We ran hybrid DFT (HSE06) on O interstitial near the m-HfO2(001)/a-SiO2 interface (2.2 Å into the monoclinic HfO2 from interface 1, bonded to 2 Hf + 1 O at charge +2, bonded to 2 Hf + 1 Si at charge -2) (remark: one site in one model; the defect moves or rebonds away from this site; its depth differs with its charge; this method missed its lab check; includes rebonding) and found that its vertical level above valence band of monoclinic HfO2 (charge +1 to 0) is 4.16 eV, its relaxation energy after the vertical transition (charge +1 to 0) is 2.24 eV and its mass-weighted displacement ΔQ between the charge states (+1/0) is 20.6 amu^½ Å.